Simulation summary

Q: What does PBEsol give for Hg5STe4 in Imm2, no. 44?
A: The wavenumber of the lowest-lying optical phonon at the Brillouin zone centre (negative if imaginary) is 17.86 cm⁻¹.